Relaxed structures from a DFT study of the reaction O-W(NtBu)2(NMe2)* + H2 → O-WH(NtBu)2* + HNMe2 (co-reactant's ligand exchange; following O-H* + W(NtBu)2(NMe2)2 → O-W(NtBu)2(NMe2)* + HNMe2; the grafted W is bonded to one O of the surface) on α-cristobalite SiO2(101) with 4.9 single silanols per nm²

They can include metastable forms, forms that only their symmetry keeps from distorting, and reference structures, such as a clean host or a free molecule. Many lattices were held, and may come from another functional. Learned potentials proposed many of the starting structures, and made any amorphous part.

A slab (10 C, 41 H, 3 N, 64 O, 32 Si and 1 W atoms), relaxed in r2SCAN+rVV10 with the first 40 atoms held:
151
Lattice="12.8567 0 0 -2.0524 12.6918 0 0 0 27.5" pbc="T T F"
H 7.08 2.814 6
H 3.353 5.987 6
H -0.375 9.16 6
H 8.755 12.333 6
H 1.73 0.184 6.474
H 10.859 3.357 6.474
H 7.132 6.53 6.474
H 3.405 9.703 6.474
O 5.86 1.102 7.332
O 2.133 4.275 7.332
O 11.262 7.448 7.332
O 7.535 10.621 7.332
Si 6.589 2.542 7.355
Si 2.862 5.715 7.355
Si -0.866 8.888 7.355
Si 8.264 12.061 7.355
Si 2.254 0.294 7.843
O 9.266 0.518 7.774
Si 11.383 3.467 7.843
O 5.539 3.691 7.774
Si 7.656 6.64 7.843
O 1.812 6.864 7.774
Si 3.929 9.813 7.843
O 10.942 10.037 7.774
O 0 2.816 7.898
O 9.129 5.989 7.898
O 5.402 9.162 7.898
O 1.675 12.335 7.898
Si 5.232 0.017 8.345
O 2.383 1.84 8.29
Si 1.505 3.19 8.345
O 11.512 5.013 8.29
Si 10.634 6.363 8.345
O 7.785 8.186 8.29
Si 6.907 9.536 8.345
O 4.058 11.358 8.29
O 7.806 2.577 8.414
O 4.078 5.75 8.414
O 0.351 8.923 8.414
O 9.48 12.096 8.414
Si 10.775 11.238 8.849
Si 9.109 1.72 8.854
O 10.409 2.678 8.866
Si 5.377 4.891 8.856
O 6.681 5.846 8.867
Si 1.65 8.065 8.853
O 2.955 9.019 8.867
O -0.774 12.187 8.869
O 5.245 0.655 9.833
O 1.532 3.838 9.817
O 10.672 7.001 9.825
O 6.933 10.165 9.83
O 10.517 10.664 10.336
O 8.941 1.152 10.357
O 5.185 4.319 10.357
O 1.453 7.49 10.352
O 0.131 2.108 11.213
O 9.211 5.311 11.209
O 5.497 8.479 11.245
O 1.772 11.638 11.196
Si 4.606 0.368 11.291
Si 0.879 3.548 11.256
Si 9.998 6.727 11.259
Si 6.278 9.901 11.276
O -0.172 4.726 11.607
O 8.974 7.923 11.603
O 5.258 11.1 11.624
O 3.585 1.557 11.692
Si 9.42 1.356 11.893
Si 5.664 4.507 11.895
Si 1.925 7.676 11.89
Si 11.051 10.825 11.853
O -0.337 10.172 11.966
O 10.896 0.752 12.149
O 7.143 3.904 12.125
O 3.402 7.07 12.124
O 9.531 2.92 12.287
O 5.776 6.07 12.293
O 2.032 9.234 12.305
Si 1.182 10.61 12.305
O -1.66 12.378 12.278
O 5.774 0.353 12.409
Si 12.455 1.091 12.368
O 2.044 3.588 12.368
Si 8.686 4.292 12.364
O 11.15 6.727 12.396
Si 4.945 7.451 12.378
O 7.446 9.912 12.396
Si -0.385 5.86 12.745
O 8.365 0.574 12.83
Si 3.346 2.722 12.8
O 4.634 3.706 12.85
O 0.883 6.861 12.826
Si 8.759 9.042 12.755
O 10.037 10.035 12.841
Si 5.071 12.228 12.778
O 1.294 11.354 13.72
O -0.136 1.796 13.818
O 8.901 5.016 13.815
O 5.118 8.148 13.843
H 0.795 1.811 14.102
O 2.915 2.134 14.242
H 9.805 4.969 14.159
O -0.714 5.142 14.173
H 8.683 7.379 14.244
H 6.026 8.229 14.171
O 8.445 8.313 14.179
O 4.966 11.545 14.244
H -0.384 4.242 14.285
H 4.595 10.656 14.292
H 3.467 1.523 14.804
H 2.75 7.955 15.055
H 6.594 1.291 15.162
H 5.473 2.666 15.273
W 1.307 11.569 15.618
H 1.154 7.694 15.788
H 10.567 10.689 15.828
C 6.065 1.952 15.852
N 4.185 0.41 16.03
C 2.223 7.783 15.997
H -0.055 0.437 16.11
H -0.854 9.679 16.062
N -0.521 11.756 16.23
H 4.531 9.24 16.295
H 6.808 2.515 16.424
H 2.575 6.837 16.418
N 1.999 10.149 16.373
C -1.364 10.58 16.408
H 1.52 1.143 16.54
C 0.869 0.279 16.679
C 5.181 1.136 16.801
H 4.52 12.18 16.922
C 2.493 8.936 16.971
H 3.795 2.769 17.171
C 3.997 9.058 17.231
H -1.631 10.449 17.466
C 6.04 0.159 17.601
H 0.606 0.203 17.743
C 4.423 2.079 17.743
H 4.379 8.129 17.665
H 4.207 9.879 17.919
H 0.673 8.635 18.117
H 6.772 0.701 18.206
H 5.129 2.667 18.337
C 1.75 8.703 18.29
H 3.36 12.249 18.265
H 3.785 1.508 18.422
H 2.088 7.772 18.753
H 1.939 9.525 18.985
H 0.569 11.736 18.99
H 0.206 11.913 19.617

A slab (10 C, 41 H, 3 N, 64 O, 32 Si and 1 W atoms), relaxed in r2SCAN+rVV10 with the first 40 atoms held:
151
Lattice="12.8567 0 0 -2.0524 12.6918 0 0 0 27.5" pbc="T T F"
H 7.08 2.814 6
H 3.353 5.987 6
H -0.375 9.16 6
H 8.755 12.333 6
H 1.73 0.184 6.474
H 10.859 3.357 6.474
H 7.132 6.53 6.474
H 3.405 9.703 6.474
O 5.86 1.102 7.332
O 2.133 4.275 7.332
O 11.262 7.448 7.332
O 7.535 10.621 7.332
Si 6.589 2.542 7.355
Si 2.862 5.715 7.355
Si -0.866 8.888 7.355
Si 8.264 12.061 7.355
Si 2.254 0.294 7.843
O 9.266 0.518 7.774
Si 11.383 3.467 7.843
O 5.539 3.691 7.774
Si 7.656 6.64 7.843
O 1.812 6.864 7.774
Si 3.929 9.813 7.843
O 10.942 10.037 7.774
O 0 2.816 7.898
O 9.129 5.989 7.898
O 5.402 9.162 7.898
O 1.675 12.335 7.898
Si 5.232 0.017 8.345
O 2.383 1.84 8.29
Si 1.505 3.19 8.345
O 11.512 5.013 8.29
Si 10.634 6.363 8.345
O 7.785 8.186 8.29
Si 6.907 9.536 8.345
O 4.058 11.358 8.29
O 7.806 2.577 8.414
O 4.078 5.75 8.414
O 0.351 8.923 8.414
O 9.48 12.096 8.414
Si 10.776 11.239 8.841
Si 9.109 1.721 8.853
O 10.41 2.679 8.865
Si 5.378 4.891 8.852
O 6.68 5.848 8.866
Si 1.649 8.065 8.857
O 2.954 9.018 8.867
O -0.773 12.189 8.87
O 5.24 0.634 9.836
O 1.542 3.838 9.822
O 10.676 7.008 9.821
O 6.919 10.159 9.838
O 5.194 4.291 10.341
O 10.519 10.648 10.319
O 8.949 1.156 10.357
O 1.445 7.5 10.358
O 0.133 2.131 11.222
O 9.208 5.331 11.204
Si 4.616 0.401 11.307
Si 0.889 3.564 11.265
Si 9.999 6.742 11.254
O 5.467 8.535 11.3
Si 6.278 9.938 11.303
O 1.793 11.669 11.333
O 3.592 1.607 11.642
O -0.157 4.747 11.613
O 8.977 7.941 11.597
O 5.305 11.169 11.664
Si 11.072 10.829 11.821
Si 9.444 1.377 11.885
Si 5.678 4.516 11.871
Si 1.932 7.682 11.895
O -0.318 10.178 11.947
O 10.915 0.759 12.137
O 7.153 3.905 12.123
O 3.399 7.046 12.099
O 5.797 6.087 12.212
O -1.635 12.387 12.227
O 9.561 2.946 12.262
O 2.038 9.231 12.33
O 5.802 0.459 12.402
Si 12.472 1.093 12.359
O 2.037 3.589 12.401
Si 8.695 4.303 12.355
O 11.153 6.747 12.391
Si 4.937 7.445 12.381
O 7.456 9.916 12.417
Si 1.185 10.606 12.397
Si -0.384 5.881 12.747
O 8.4 0.617 12.844
Si 3.364 2.738 12.782
O 4.633 3.746 12.837
O 0.886 6.877 12.841
Si 8.782 9.057 12.755
O 10.052 10.061 12.821
Si 5.075 12.305 12.8
O -0.114 1.743 13.833
O 8.907 5.022 13.809
O 5.074 8.02 13.889
O 1.19 11.235 13.869
H 0.818 1.771 14.109
H 9.814 4.986 14.148
O 3.005 2.078 14.218
O -0.737 5.178 14.178
H 8.656 7.371 14.21
H 5.934 8.347 14.178
O 8.554 8.332 14.195
H -0.618 9.319 14.194
O 4.885 11.616 14.246
H -0.353 4.309 14.343
H -1.452 11.726 14.619
H 3.611 1.442 14.672
H 5.637 2.616 14.813
H 4.148 11.949 14.793
H 7.017 1.511 14.972
C -0.601 9.162 15.27
C 6.291 2.111 15.525
H 3.16 7.825 15.484
H 0.242 8.518 15.521
H 11.314 8.681 15.557
C -1.555 11.383 15.648
N 4.682 0.27 15.808
H 10.329 10.891 15.756
W 1.639 11.456 15.76
H 4.959 9.672 15.911
N -0.447 10.46 15.959
H 6.847 2.878 16.072
H -1.499 12.245 16.313
C 5.497 1.25 16.516
C 2.981 7.792 16.559
N 2.445 10.146 16.578
H 3.855 2.671 16.676
H 1.94 7.511 16.744
H 5.115 12.609 16.884
H 3.625 7.02 16.99
C 4.761 9.518 16.972
H -0.462 10.281 16.959
H 0.819 12.106 17.118
C 3.291 9.154 17.192
C 4.556 2.148 17.331
H 5.4 8.711 17.342
C 6.47 0.535 17.455
H 5.012 10.434 17.508
H 5.137 2.892 17.883
H 7.049 1.265 18.028
H 3.985 1.547 18.043
H 3.87 12.587 18.151
C 2.968 9.127 18.689
H 1.918 8.872 18.852
H 3.163 10.102 19.141
H 3.588 8.377 19.189

A slab (10 C, 41 H, 3 N, 64 O, 32 Si and 1 W atoms), relaxed in r2SCAN+rVV10 with the first 40 atoms held:
151
Lattice="12.8567 0 0 -2.0524 12.6918 0 0 0 27.5" pbc="T T F"
H 7.08 2.814 6
H 3.353 5.987 6
H -0.375 9.16 6
H 8.755 12.333 6
H 1.73 0.184 6.474
H 10.859 3.357 6.474
H 7.132 6.53 6.474
H 3.405 9.703 6.474
O 5.86 1.102 7.332
O 2.133 4.275 7.332
O 11.262 7.448 7.332
O 7.535 10.621 7.332
Si 6.589 2.542 7.355
Si 2.862 5.715 7.355
Si -0.866 8.888 7.355
Si 8.264 12.061 7.355
Si 2.254 0.295 7.843
O 9.267 0.518 7.773
Si 11.383 3.467 7.843
O 5.539 3.691 7.773
Si 7.656 6.64 7.843
O 1.812 6.864 7.773
Si 3.929 9.813 7.843
O 10.941 10.037 7.773
O 0 2.816 7.898
O 9.129 5.989 7.898
O 5.402 9.162 7.898
O 1.675 12.335 7.898
Si 5.232 0.017 8.345
O 2.383 1.84 8.29
Si 1.505 3.19 8.345
O 11.512 5.013 8.29
Si 10.634 6.363 8.345
O 7.785 8.186 8.29
Si 6.907 9.536 8.345
O 4.058 11.358 8.29
O 7.806 2.577 8.414
O 4.078 5.75 8.414
O 0.351 8.923 8.414
O 9.481 12.096 8.414
Si 10.775 11.238 8.849
Si 9.108 1.72 8.854
O 10.408 2.678 8.865
Si 5.378 4.891 8.856
O 6.681 5.847 8.866
Si 1.651 8.065 8.853
O 2.955 9.019 8.866
O -0.774 12.187 8.868
O 5.243 0.656 9.833
O 1.527 3.839 9.817
O 10.671 7.001 9.825
O 6.938 10.169 9.826
O 10.517 10.66 10.334
O 8.942 1.149 10.357
O 5.186 4.322 10.358
O 1.455 7.49 10.352
O 0.125 2.115 11.221
O 9.217 5.309 11.214
O 5.5 8.479 11.23
O 1.766 11.646 11.198
Si 4.604 0.373 11.292
Si 0.875 3.553 11.258
Si 9.999 6.728 11.26
Si 6.277 9.903 11.268
O -0.172 4.735 11.61
O 8.97 7.923 11.603
O 5.253 11.098 11.611
O 3.588 1.566 11.693
Si 9.417 1.351 11.894
Si 5.665 4.513 11.895
Si 1.927 7.683 11.89
Si 11.05 10.825 11.852
O -0.338 10.172 11.969
O 7.144 3.909 12.125
O 3.406 7.08 12.123
O 10.894 0.75 12.152
O 9.526 2.915 12.289
O 5.779 6.076 12.294
O 2.033 9.242 12.3
Si 1.18 10.616 12.307
O -1.661 12.379 12.269
O 5.774 0.354 12.407
Si 12.454 1.091 12.371
O 2.044 3.595 12.367
Si 8.688 4.291 12.366
O 11.152 6.737 12.396
Si 4.951 7.459 12.371
O 7.442 9.914 12.392
Si -0.384 5.87 12.746
O 8.362 0.564 12.827
Si 3.346 2.731 12.8
O 0.886 6.868 12.827
Si 8.755 9.044 12.752
O 10.033 10.036 12.839
Si 5.067 12.22 12.771
O 4.632 3.717 12.851
O 1.29 11.358 13.723
O -0.137 1.783 13.826
O 8.902 5.012 13.819
O 5.135 8.172 13.829
H 0.794 1.797 14.111
O 2.919 2.144 14.245
H 9.806 4.964 14.165
O -0.721 5.16 14.176
H 8.685 7.385 14.249
H 6.043 8.225 14.161
O 8.433 8.315 14.175
H 4.671 10.594 14.244
O 4.949 11.517 14.227
H -0.362 4.276 14.316
H 3.478 1.537 14.804
H 2.79 8.018 15.03
H 6.657 1.251 15.128
H 5.538 2.629 15.174
W 1.323 11.597 15.617
C 6.124 1.939 15.786
H 1.199 7.716 15.76
H 10.566 10.795 15.808
N 4.222 0.429 16.013
C 2.267 7.821 15.969
H -0.869 9.755 15.994
H -0.019 0.524 16.17
N -0.502 11.821 16.231
H 6.864 2.524 16.34
H 4.552 9.317 16.302
H 2.637 6.874 16.375
N 2.005 10.176 16.378
C -1.362 10.652 16.375
H 1.572 1.197 16.596
C 0.911 0.34 16.721
C 5.233 1.161 16.76
H 4.545 12.186 16.916
C 2.516 8.962 16.962
H 3.873 2.822 17.094
C 4.017 9.104 17.23
H -1.622 10.486 17.43
C 6.083 0.192 17.58
H 4.413 8.174 17.647
C 4.493 2.138 17.681
H 0.661 0.239 17.787
H 4.208 9.915 17.936
H 0.698 8.613 18.094
H 6.83 0.741 18.162
H 5.21 2.73 18.257
C 1.773 8.697 18.274
H 3.4 12.313 18.267
H 3.849 1.593 18.377
H 2.124 7.764 18.724
H 0.621 11.755 18.884
H 1.943 9.512 18.982
H 0.402 11.939 19.574

A slab (10 C, 41 H, 3 N, 64 O, 32 Si and 1 W atoms), relaxed in r2SCAN+rVV10 with the first 40 atoms held:
151
Lattice="12.8567 0 0 -2.0524 12.6918 0 0 0 27.5" pbc="T T F"
H 7.08 2.814 6
H 3.353 5.987 6
H -0.375 9.16 6
H 8.755 12.333 6
H 1.73 0.184 6.474
H 10.859 3.357 6.474
H 7.132 6.53 6.474
H 3.405 9.703 6.474
O 5.86 1.102 7.332
O 2.133 4.275 7.332
O 11.262 7.448 7.332
O 7.535 10.621 7.332
Si 6.589 2.542 7.355
Si 2.862 5.715 7.355
Si -0.866 8.888 7.355
Si 8.264 12.061 7.355
Si 2.254 0.295 7.843
O 9.267 0.518 7.773
Si 11.383 3.467 7.843
O 5.539 3.691 7.773
Si 7.656 6.64 7.843
O 1.812 6.864 7.773
Si 3.929 9.813 7.843
O 10.941 10.037 7.773
O 0 2.816 7.898
O 9.129 5.989 7.898
O 5.402 9.162 7.898
O 1.675 12.335 7.898
Si 5.232 0.017 8.345
O 2.383 1.84 8.29
Si 1.505 3.19 8.345
O 11.512 5.013 8.29
Si 10.634 6.363 8.345
O 7.785 8.186 8.29
Si 6.907 9.536 8.345
O 4.058 11.358 8.29
O 7.806 2.577 8.414
O 4.078 5.75 8.414
O 0.351 8.923 8.414
O 9.481 12.096 8.414
Si 10.774 11.237 8.848
Si 9.109 1.72 8.854
O 10.408 2.679 8.865
Si 5.378 4.891 8.855
O 6.681 5.847 8.866
Si 1.651 8.066 8.853
O 2.955 9.019 8.866
O -0.775 12.188 8.868
O 5.247 0.658 9.832
O 1.517 3.831 9.823
O 10.671 7.007 9.821
O 6.939 10.171 9.826
O 10.517 10.649 10.329
O 8.946 1.146 10.356
O 5.189 4.318 10.356
O 1.459 7.493 10.353
O 9.23 5.308 11.21
O 5.508 8.481 11.234
O 1.765 11.649 11.193
Si 4.607 0.374 11.289
O 0.127 2.121 11.254
Si 0.878 3.557 11.275
Si 9.999 6.733 11.255
Si 6.283 9.906 11.271
O -0.16 4.744 11.637
O 8.963 7.92 11.598
O 5.256 11.099 11.615
O 3.592 1.568 11.69
Si 11.056 10.813 11.844
Si 9.425 1.347 11.893
Si 5.678 4.511 11.89
Si 1.939 7.69 11.887
O -0.331 10.16 11.957
O 7.157 3.908 12.119
O 3.414 7.08 12.12
O 10.898 0.737 12.152
O 9.538 2.912 12.282
O 5.789 6.074 12.286
O 2.049 9.25 12.295
Si 1.182 10.615 12.3
O -1.652 12.367 12.253
O 5.774 0.351 12.408
Si 12.458 1.075 12.385
O 2.056 3.6 12.376
Si 8.702 4.288 12.362
O 11.156 6.757 12.386
Si 4.96 7.456 12.371
O 7.45 9.92 12.392
Si 8.757 9.042 12.749
O 8.364 0.569 12.827
Si 3.359 2.732 12.799
O 4.648 3.714 12.85
Si -0.381 5.897 12.754
O 0.897 6.885 12.831
O 10.043 10.025 12.836
Si 5.071 12.224 12.772
O 1.28 11.359 13.716
O 8.919 5.008 13.814
O 5.142 8.157 13.834
O -0.139 1.722 13.858
H 0.793 1.761 14.133
O 2.942 2.142 14.246
H 9.824 4.96 14.158
O -0.747 5.236 14.198
H 8.69 7.384 14.246
H 6.051 8.227 14.159
O 8.433 8.312 14.171
O 4.963 11.53 14.233
H 4.627 10.627 14.268
H -0.247 4.46 14.475
H 3.502 1.527 14.797
H 6.661 1.288 15.099
H 2.851 7.943 15.091
H 5.527 2.652 15.171
W 1.36 11.586 15.611
H 1.665 3.812 15.747
C 6.127 1.963 15.77
H 1.256 7.677 15.826
H 10.609 10.789 15.863
N 4.25 0.424 16.003
C 2.323 7.79 16.035
H -0.829 9.739 15.989
H 1.268 4.277 16.178
H 0.039 0.505 16.309
H 6.866 2.551 16.322
H 4.612 9.286 16.317
N 2.068 10.164 16.348
N -0.446 11.795 16.276
C -1.309 10.626 16.407
H 2.691 6.863 16.485
H 1.646 1.161 16.694
C 5.256 1.165 16.746
C 0.988 0.302 16.822
H 4.594 12.21 16.883
C 2.571 8.972 16.979
H 3.874 2.805 17.103
C 4.071 9.117 17.25
H -1.547 10.431 17.462
C 6.127 0.206 17.554
C 4.509 2.126 17.68
H 4.46 8.204 17.71
H 0.776 0.173 17.893
H 4.263 9.956 17.921
H 6.87 0.764 18.132
H 0.745 8.651 18.108
H 3.458 12.314 18.244
H 5.221 2.725 18.254
C 1.816 8.764 18.296
H 3.879 1.567 18.378
H 2.177 7.864 18.801
H 1.963 9.62 18.959

A slab (10 C, 41 H, 3 N, 64 O, 32 Si and 1 W atoms), relaxed in r2SCAN+rVV10 with the first 40 atoms held:
151
Lattice="12.8567 0 0 -2.0524 12.6918 0 0 0 27.5" pbc="T T F"
H 7.08 2.814 6
H 3.353 5.987 6
H -0.375 9.16 6
H 8.755 12.333 6
H 1.73 0.184 6.474
H 10.859 3.357 6.474
H 7.132 6.53 6.474
H 3.405 9.703 6.474
O 5.86 1.102 7.332
O 2.133 4.275 7.332
O 11.262 7.448 7.332
O 7.535 10.621 7.332
Si 6.589 2.542 7.355
Si 2.862 5.715 7.355
Si -0.866 8.888 7.355
Si 8.264 12.061 7.355
Si 2.254 0.295 7.843
O 9.267 0.518 7.773
Si 11.383 3.467 7.843
O 5.539 3.691 7.773
Si 7.656 6.64 7.843
O 1.812 6.864 7.773
Si 3.929 9.813 7.843
O 10.941 10.037 7.773
O 0 2.816 7.898
O 9.129 5.989 7.898
O 5.402 9.162 7.898
O 1.675 12.335 7.898
Si 5.232 0.017 8.345
O 2.383 1.84 8.29
Si 1.505 3.19 8.345
O 11.512 5.013 8.29
Si 10.634 6.363 8.345
O 7.785 8.186 8.29
Si 6.907 9.536 8.345
O 4.058 11.358 8.29
O 7.806 2.577 8.414
O 4.078 5.75 8.414
O 0.351 8.923 8.414
O 9.481 12.096 8.414
Si 10.774 11.238 8.849
Si 9.108 1.72 8.854
O 10.408 2.677 8.864
Si 5.378 4.892 8.855
O 6.681 5.847 8.866
Si 1.65 8.066 8.856
O 2.956 9.018 8.866
O -0.774 12.187 8.867
O 5.259 0.643 9.835
O 1.526 3.829 9.823
O 10.67 7.005 9.823
O 6.932 10.168 9.826
O 10.511 10.663 10.333
O 8.937 1.152 10.358
O 5.183 4.324 10.358
O 1.456 7.507 10.363
O 0.103 2.122 11.23
O 9.207 5.314 11.201
O 5.47 8.497 11.237
O 1.753 11.651 11.21
Si 4.601 0.371 11.285
Si 0.866 3.553 11.264
Si 9.987 6.734 11.252
Si 6.26 9.916 11.265
O 3.587 1.581 11.635
O -0.167 4.748 11.61
O 8.951 7.924 11.587
O 5.248 11.125 11.6
Si 9.403 1.361 11.897
Si 5.657 4.521 11.895
Si 1.911 7.706 11.907
Si 11.034 10.827 11.854
O -0.354 10.179 11.97
O 7.136 3.925 12.132
O 10.875 0.755 12.162
O 3.388 7.103 12.154
O 9.518 2.927 12.284
O 5.756 6.086 12.293
O 2.009 9.261 12.332
Si 1.154 10.637 12.331
O -1.681 12.382 12.273
O 5.753 0.368 12.422
Si 12.435 1.094 12.38
O 2.033 3.582 12.381
Si 8.682 4.303 12.362
O 11.138 6.741 12.392
Si 4.936 7.473 12.381
O 7.42 9.918 12.393
Si -0.396 5.879 12.747
Si 8.733 9.041 12.741
O 8.337 0.589 12.83
Si 3.347 2.718 12.764
O 4.624 3.713 12.846
O 0.868 6.884 12.838
O 10.012 10.028 12.824
Si 5.051 12.234 12.772
O 1.257 11.395 13.739
O -0.154 1.792 13.833
O 8.905 5.034 13.809
O 5.155 8.18 13.841
H 0.765 1.751 14.145
O 2.946 2.063 14.194
H 9.807 4.98 14.157
O -0.735 5.16 14.172
H 8.677 7.379 14.236
H 6.071 8.199 14.156
O 8.4 8.302 14.156
H 4.841 10.538 14.195
O 4.921 11.5 14.212
H -0.397 4.264 14.299
H 3.486 1.382 14.633
H 5.426 2.303 15.335
H 9.954 10.665 15.343
H 10.184 12.424 15.345
W 1.221 11.367 15.664
H 6.564 1.078 15.926
H 1.935 7.737 15.854
C 10.034 11.548 15.98
H 4.05 8.954 16.071
C 5.828 1.826 16.233
H 0.414 8.567 16.239
N -0.44 11.192 16.222
N 4.139 0.095 16.278
N 2.133 9.782 16.298
C 1.471 8.497 16.495
H 4.025 10.683 16.485
H 9.093 11.673 16.524
H 3.187 2.637 16.568
C 3.542 9.724 16.665
H 6.333 2.596 16.823
C -1.66 11.39 16.964
C 4.716 1.167 17.061
H 0.689 0.828 17.223
H 10.871 9.259 17.203
C 3.654 2.199 17.452
H 1.565 8.168 17.54
H 3.649 9.461 17.727
C 10.973 10.146 17.832
C -1.536 12.636 17.843
H 4.114 3.004 18.034
H 2.878 1.732 18.061
H 4.03 12.507 18.08
C 5.317 0.553 18.331
H 12.458 0.098 18.422
H 10.059 10.257 18.423
H -1.043 9.997 18.514
H -0.696 12.53 18.535
H 4.538 0.061 18.918
H 5.776 1.334 18.944
H 1.522 10.328 18.927
H 1.547 10.107 19.64

A slab (10 C, 41 H, 3 N, 64 O, 32 Si and 1 W atoms), relaxed in r2SCAN+rVV10 with the first 40 atoms held:
151
Lattice="12.8567 0 0 -2.0524 12.6918 0 0 0 27.5" pbc="T T F"
H 7.08 2.814 6
H 3.353 5.987 6
H -0.375 9.16 6
H 8.755 12.333 6
H 1.73 0.184 6.474
H 10.859 3.357 6.474
H 7.132 6.53 6.474
H 3.405 9.703 6.474
O 5.86 1.102 7.332
O 2.133 4.275 7.332
O 11.262 7.448 7.332
O 7.535 10.621 7.332
Si 6.589 2.542 7.355
Si 2.862 5.715 7.355
Si -0.866 8.888 7.355
Si 8.264 12.061 7.355
Si 2.254 0.294 7.843
O 9.266 0.518 7.774
Si 11.383 3.467 7.843
O 5.539 3.691 7.774
Si 7.656 6.64 7.843
O 1.812 6.864 7.774
Si 3.929 9.813 7.843
O 10.942 10.037 7.774
O 0 2.816 7.898
O 9.129 5.989 7.898
O 5.402 9.162 7.898
O 1.675 12.335 7.898
Si 5.232 0.017 8.345
O 2.383 1.84 8.29
Si 1.505 3.19 8.345
O 11.512 5.013 8.29
Si 10.634 6.363 8.345
O 7.785 8.186 8.29
Si 6.907 9.536 8.345
O 4.058 11.358 8.29
O 7.806 2.577 8.414
O 4.078 5.75 8.414
O 0.351 8.923 8.414
O 9.48 12.096 8.414
Si 10.774 11.238 8.849
Si 9.109 1.72 8.854
O 10.409 2.678 8.866
Si 5.378 4.892 8.855
O 6.681 5.847 8.866
Si 1.651 8.066 8.853
O 2.955 9.019 8.867
O -0.774 12.187 8.869
O 5.244 0.654 9.834
O 1.528 3.839 9.817
O 10.672 7.002 9.825
O 6.937 10.169 9.827
O 10.517 10.66 10.335
O 8.945 1.149 10.357
O 5.187 4.318 10.356
O 1.453 7.493 10.353
O 0.128 2.117 11.225
O 9.216 5.315 11.214
O 5.502 8.484 11.239
O 1.768 11.646 11.206
Si 4.606 0.374 11.293
Si 0.878 3.556 11.259
Si 10 6.732 11.259
Si 6.28 9.907 11.272
O -0.168 4.738 11.611
O 8.974 7.928 11.602
O 5.257 11.104 11.616
O 3.59 1.567 11.691
Si 9.423 1.355 11.894
Si 5.669 4.512 11.892
Si 1.93 7.683 11.889
Si 11.053 10.824 11.851
O -0.335 10.17 11.965
O 7.147 3.908 12.125
O 3.407 7.076 12.117
O 10.898 0.751 12.154
O 9.533 2.92 12.284
O 5.783 6.076 12.287
O 2.037 9.241 12.304
Si 1.18 10.613 12.311
O -1.655 12.379 12.266
O 5.775 0.355 12.41
Si 12.458 1.09 12.374
O 2.047 3.598 12.367
Si 8.691 4.293 12.365
O 11.153 6.74 12.395
Si 4.951 7.456 12.372
O 7.447 9.921 12.393
Si -0.382 5.873 12.747
O 8.366 0.574 12.829
Si 3.349 2.733 12.798
O 4.636 3.718 12.85
O 0.888 6.871 12.829
Si 8.758 9.048 12.753
O 10.037 10.038 12.841
Si 5.073 12.229 12.773
O 1.284 11.348 13.731
O -0.13 1.777 13.831
O 8.907 5.012 13.819
O 5.124 8.153 13.837
H 0.802 1.796 14.11
O 2.923 2.144 14.242
H 9.812 4.967 14.161
O -0.721 5.165 14.177
H 8.687 7.389 14.249
H 6.032 8.233 14.163
O 8.435 8.318 14.175
O 4.972 11.54 14.237
H -0.354 4.284 14.322
H 4.593 10.654 14.283
H 3.487 1.537 14.798
H 6.66 1.303 15.083
H 2.742 7.968 15.075
H 5.528 2.671 15.156
W 1.354 11.598 15.624
C 6.127 1.98 15.754
H 1.182 7.723 15.887
N 4.248 0.44 15.991
C 2.26 7.815 16.043
H 10.614 10.75 15.975
H 0.021 0.501 16.194
H 4.586 9.262 16.21
H -0.805 9.732 16.162
H 6.867 2.566 16.307
N -0.452 11.809 16.294
N 2.058 10.187 16.382
H 2.632 6.876 16.465
C -1.295 10.64 16.518
H 1.61 1.199 16.583
C 0.956 0.342 16.744
C 5.254 1.185 16.731
H 4.601 12.238 16.873
C 2.577 8.985 16.982
H 3.87 2.824 17.076
C 4.091 9.109 17.172
C 6.124 0.228 17.543
H 4.489 8.192 17.616
H -1.52 10.522 17.588
C 4.505 2.149 17.658
H 0.716 0.276 17.815
H 4.33 9.949 17.826
H 6.859 0.788 18.13
H 5.216 2.752 18.23
H 0.812 8.716 18.217
H 3.454 12.33 18.226
C 1.897 8.781 18.339
H 3.874 1.594 18.357
H 2.251 7.856 18.802
H 0.648 11.772 18.923
H 2.121 9.615 19.008
H 0.405 11.908 19.615
